We ran CHGNet 0.3.0 (machine-learned potential) on the (100) surface of marcasite-type RuP₂ (Pnnm, orthorhombic) (10.2 Å slab) and found that its surface formation energy is 1.08 J/m². We ran DFT-r2SCAN on the (010) surface of alpha-V₂O₅ (Pmmn, orthorhombic) (17.4 Å slab) and found that its surface formation energy is 0.77 J/m².